Computed values

At the r²SCAN+rVV10 level, the originally bare (1-102) face of alpha-Al2O3 after uptake of 0.8 HBr molecules per square nanometer (1.22 nm² supercell) (remark: from a provisional projection) shows a mean Br-Al ICOHP (added Br bonded to 1 Al) of -5.51 eV and a mean Br-Al bond order ICOBI (added Br bonded to 1 Al) of 0.67.